According to HSE, interstitial zirconium (Zr_i) in diamond cubic Si (charge +2, spin 1, about C3v symmetry, nucleus: Si with 4 Si at 2.32 to 2.46 Å and 1 Zr at 2.57 Å, 2.57 Å from the atom with the most spin) (remark: the isotropic part lacks core polarization) has an isotropic ²⁹Si hyperfine coupling a of 4.81 MHz and an axial ²⁹Si hyperfine coupling b (A∥ = a + 2b) of 1.07 MHz.
At the HSE level, interstitial titanium (Ti_i) in beta-Si3N4 (charge 0, spin 1, about Ci symmetry, nucleus: Si with 4 N at 1.72 to 1.76 Å, 2.8 Å from the atom with the most spin, mean of 2 alike) (remark: this charge is never the stable one; the isotropic part lacks core polarization) shows an isotropic ²⁹Si hyperfine coupling a of 3.95 MHz and an axial ²⁹Si hyperfine coupling b (A∥ = a + 2b) of -1.10 MHz.